| Formula | Symmetry | Case | Functional | dNN(As–O) [Å] | k_stretch(As–O) for the nearest O [eV/Å²] | As–O distance to the 2nd nearest O atom [Å] | k_stretch(As–O) for the 2nd closest O atom to As [eV/Å²] | d(As–O) for the 3rd nearest O atom [Å] | As–O bond-stretching force constant k (3rd closest O atom) [eV/Å²] |
|---|---|---|---|---|---|---|---|---|---|
| monoclinic HfO2 | P21/c | As on Hf's site, charge +1 | DFT (PBEsol) | 1.82 | 8.8 | 1.85 | 6.1 | 1.86 | 7.1 |